First-principles data

We ran RPBE ΔSCF on r2SCAN+rVV10 geometries on a surface Ti atom (bonded to H and 8 Si, and to Si of the adsorbate; 0.1 Å above the adsorbate-free surface's top heavy atom) beside intact adsorbed SiH2Cl2 on clean C54-TiSi2(001) slab (surface coverage 0.64 nm⁻²) (remark: its lab check passed, but had no case like this; the thin slab distorts; the surface is metastable, as it has a lower form; its calibration, in a metal, may not carry over; at best metastable, as a reacted form is lower) and found that its EB(Ti 2p3/2) (EF = 0, calibrated to one experimental line) is 453.90 eV.
When a surface Ti atom (bonded to 5 N, and to O of the adsorbate; 0.2 Å above the adsorbate-free surface's top heavy atom) beside intact adsorbed acetone on clean TiN(100) (surface coverage 0.86 nm⁻²) is calculated with RPBE ΔSCF on r2SCAN+rVV10 geometries (remark: its lab check passed, but had no case like this; its calibration, in a metal, may not carry over), the EB(Ti 2p3/2) (EF = 0, calibrated to one experimental line) is 455.44 eV.
When a Ti atom (bonded to 1 O at 2.00 Å and 5 N at 2.03 to 2.22 Å; in the electrode's outer plane) in a stack of (010)-oriented monoclinic HfO2 between two (001)-oriented TiN electrodes with O added at an areal density of 3.7 nm⁻² is calculated with r2SCAN ΔSCF (remark: atoms' shifts narrowly missed their lab check; one small model of the interface), the EB(Ti 2p3/2) relative to EF, calibrated to one measured peak is 455.72 eV and the Ti 2p core-level shift relative to the mean binding energy inside the electrode is 0.75 eV.